| Formula | System | Method | Remark | Energy of the transition state relative to the neutral passivated site alone and an electron at the conduction edge of Si [eV] |
|---|---|---|---|---|
| Si dangling bond with mixed back-bonding (two O, one Si) near SiO$_2$-covered Si(001), model 2 | 0.9 Å into the amorphous SiO2 from interface 1, total charge -1, reaction: Si-H → H in one of that atom's back bonds | DFT-HSE06 | one path at one site in one model; the bonds that change differ from those named; this method missed its lab check | 2.62 |